Calculated properties

According to DFT (PBEsol), BaV₂CoO₈ in P3̄ (remark: doubtful) has a bulk modulus K of 35 GPa.
According to PET-OMat-S (machine-learned potential), Co2PdPt in P-1 has a bulk modulus K of 181 GPa.
According to PET-OMat-S (machine-learned potential), MgSnFeF₆ in C2 has a bulk modulus K of 57 GPa.
According to DFT (PBEsol), NaBa2O6I in Fm-3m has a bulk modulus K of 85 GPa.